Q: What does ωB97X-D3(BJ) give for the gas-phase ligand exchange Ti(N(CH3)2)2Cl2 + BH3 → TiH(N(CH3)2)Cl2 + BH2N(CH3)2?
A: The first reactant's reacting Ti–N bond length is 1.84 angstrom, the MBO(Ti–N) for the reacting bond in the first reactant is 1.15, the net charge on the Ti atom in reactant 1 by Hirshfeld partitioning is 0.45 e, the bond distance d(B–H) (reactant 2, reacting bond) is 1.20 angstrom, the Mayer bond order (MBO) of the reactive B–H bond in the second reactant is 0.98 and the q_Hirshfeld(B) in reactant 2 is 0.18 e.

Task: estimate the ωB97X-D3(BJ) result for the transition state of the gas-phase protolysis Ti(N(CH3)2)2Cl2 + CH3OH → Ti(N(CH3)2)(CH3O)Cl2 + HN(CH3)2 (on the singlet surface).
Answer: breaking Ti–N bond length 2.04 angstrom, Mayer bond order of the breaking Ti–N bond 0.77, breaking H–O bond length 1.12 angstrom, Mayer bond order of the breaking H–O bond 0.61, length of the forming Ti–O bond 2.13 angstrom and Mayer bond order of the developing titanium–oxygen bond 0.51

Q: What does B3LYP-D4/C-PCM give for the third transition state in the aqueous cleavage of the Ti-N bond of TiF3-NH2 (a cluster model of the oxidised surface of a nitride of Ti) by H3PO4 (3 further explicit waters, etchant at 1 mol/L, a path on which the metal first binds the new group; at this point: Ti-N breaks and H transfer)?
A: The length of the Ti–N bond to the leaving group is 2.820 angstrom and the imag. freq. (abs. value) is 134 cm^-1.